Task: estimate the PBEsol on HSE06 geometries result for a sodium dopant on an aluminum site in wurtzite aluminium nitride (space group P6_3mc) (charge -1, spin 1/2, about Cs symmetry, nucleus: N with 4 Al at 1.88 to 1.90 Å, 2.83 Å from the atom with the most spin, mean of 2 alike).
Answer: isotropic hyperfine parameter A_iso of ¹⁴N 2.14 MHz, dipolar hyperfine coupling T of ¹⁴N (A∥ = A_iso + 2T) 2.92 MHz, e²Qq/h (¹⁴N) -0.08 MHz and spin-up minus spin-down electron count in the atom's Voronoi cell 0.053 electrons

Q: What does PBEsol on HSE06 geometries give for a silicon dopant on a boron site in h-boron nitride (at the measured lattice, charge 0, spin 1/2, about C3v symmetry, nucleus: N with 2 B at 1.43 Å and 1 Si at 1.69 Å, 1.69 Å from the atom with the most spin, mean of 3 alike)?
A: The isotropic hyperfine parameter A_iso of ¹⁴N is 18.4 MHz, the dipolar hyperfine coupling T of ¹⁴N (A∥ = A_iso + 2T) is 3.26 MHz, the e²Qq/h (¹⁴N) is -1.26 MHz and the spin-up minus spin-down electron count in the atom's Voronoi cell is 0.064 electrons.

Q: What does DD-PBE0 on HSE06 geometries give for Os on Si's site in β-Si3N4 (space group P63/m) (charge -1, spin 1/2, about Cs symmetry, nucleus: N with 2 Si at 1.67 Å and 1 Os at 1.89 Å, 1.89 Å from the atom with the most spin)?
A: The isotropic hyperfine parameter A_iso of ¹⁴N is 7.47 MHz, the dipolar hyperfine coupling T of ¹⁴N (A∥ = A_iso + 2T) is 3.00 MHz, the e²Qq/h (¹⁴N) is 0.54 MHz and the spin-up minus spin-down electron count in the atom's Voronoi cell is 0.050 electrons.

Q: What does DD-PBE0 on HSE06 geometries give for N on O's site next to Y on La's site in hexagonal La2O3 (space group P-3m1) (charge 0, spin 1/2, on the O site with 6 La at a mean 2.73 Å, about Cs symmetry, nucleus: N with 1 Y at 2.69 Å, 5 La at 2.71 to 2.87 Å and 2 O at 3.05 Å, part of the defect and with the most spin)?
A: The isotropic hyperfine parameter A_iso of ¹⁴N is 12.9 MHz, the dipolar hyperfine coupling T of ¹⁴N (A∥ = A_iso + 2T) is 35.7 MHz, the e²Qq/h (¹⁴N) is 6.16 MHz and the spin-up minus spin-down electron count in the atom's Voronoi cell is 0.893 electrons.

Q: What does DD-PBE0 on HSE06 geometries give for N on O's site next to interstitial H in HfO2 (space group Pca21) (charge -1, spin 1/2, on the O site with 3 Hf at a mean 2.10 Å, about C1 symmetry, nucleus: N with 1 H at 1.02 Å and 3 Hf at 2.09 to 2.24 Å, part of the defect, 3.46 Å from the atom with the most spin) (remark: this charge is never the stable one; the electron may be partly the host's own)?
A: The isotropic hyperfine parameter A_iso of ¹⁴N is -0.13 MHz, the dipolar hyperfine coupling T of ¹⁴N (A∥ = A_iso + 2T) is 0.13 MHz, the e²Qq/h (¹⁴N) is 2.50 MHz and the spin-up minus spin-down electron count in the atom's Voronoi cell is 0.001 electrons.

Q: What does DD-PBE0 on HSE06 geometries give for Sr on Ga's site in wurtzite GaN (space group P63mc) (charge +1, spin 1, about Cs symmetry, nucleus: N with 4 Ga at 1.92 to 1.96 Å, 2.84 Å from the atom with the most spin, mean of 2 alike)?
A: The isotropic hyperfine parameter A_iso of ¹⁴N is 2.11 MHz, the dipolar hyperfine coupling T of ¹⁴N (A∥ = A_iso + 2T) is 1.85 MHz, the e²Qq/h (¹⁴N) is 0.27 MHz and the spin-up minus spin-down electron count in the atom's Voronoi cell is 0.066 electrons.

Task: estimate the DD-PBE0 on HSE06 geometries result for the nitrogen-vacancy pair (N_P–Va_Ga) in zincblende gallium monophosphide (space group F-43m) (charge -1, spin 1, about C3v symmetry, nucleus: N with 3 Ga at 1.91 Å, part of the defect, 4.12 Å from the atom with the most spin).
Answer: isotropic hyperfine parameter A_iso of ¹⁴N -0.29 MHz, dipolar hyperfine coupling T of ¹⁴N (A∥ = A_iso + 2T) -0.02 MHz, e²Qq/h (¹⁴N) -3.29 MHz and spin-up minus spin-down electron count in the atom's Voronoi cell 0.005 electrons

Task: estimate the HSE result for the nitrogen–vacancy centre (N_C–Va_C) in carbon (space group Fd-3m) (charge 0, spin 1/2, about Cs symmetry, nucleus: N with 3 C at 1.47 to 1.48 Å, part of the defect, 2.74 Å from the atom with the most spin) (remark: may be spin-contaminated).
Answer: isotropic hyperfine parameter A_iso of ¹⁴N 6.92 MHz, dipolar hyperfine coupling T of ¹⁴N (A∥ = A_iso + 2T) 1.58 MHz, e²Qq/h (¹⁴N) -6.64 MHz, EFG asymmetry parameter η 0.00, spin-up minus spin-down electron count in the atom's Voronoi cell 0.023 electrons and s-projected spin magnetization within the atom's PAW sphere 0.002 electrons

Q: What does r2SCAN on HSE06 geometries give for the nitrogen-phosphorus pair (N_O–P_Si) in zircon-type hafnium(IV) silicate (charge +1, spin 1/2, about Cs symmetry, nucleus: N with 1 P at 1.63 Å and 2 Hf at 2.24 to 2.32 Å, part of the defect and with the most spin) (remark: in a test radical the isotropic part was over 25% off the all-electron value)?
A: The isotropic hyperfine parameter A_iso of ¹⁴N is 49.0 MHz and the dipolar hyperfine coupling T of ¹⁴N (A∥ = A_iso + 2T) is 38.2 MHz.

Q: What does r2SCAN on HSE06 geometries give for N on O's site next to Ti on Zr's site in monoclinic ZrO2 (space group P21/c) (charge 0, spin 1/2, on the O site with 3 Zr at a mean 2.09 Å, about C1 symmetry, nucleus: N with 1 Ti at 1.96 Å and 2 Zr at 2.18 to 2.24 Å, part of the defect and with the most spin) (remark: this charge is never the stable one; in a test radical the isotropic part was over 25% off the all-electron value)?
A: The isotropic hyperfine parameter A_iso of ¹⁴N is 42.0 MHz and the dipolar hyperfine coupling T of ¹⁴N (A∥ = A_iso + 2T) is 36.0 MHz.

Task: estimate the r2SCAN on HSE06 geometries result for the boron-carbon pair (B_Si–C_N) in sinoite (disilicon dinitride oxide) (charge -1, spin 1/2, about C1 symmetry, nucleus: N with 3 Si at 1.72 to 1.73 Å, 2.83 Å from the atom with the most spin) (remark: in a test radical the isotropic part was over 25% off the all-electron value).
Answer: isotropic hyperfine parameter A_iso of ¹⁴N 8.69 MHz and dipolar hyperfine coupling T of ¹⁴N (A∥ = A_iso + 2T) 1.61 MHz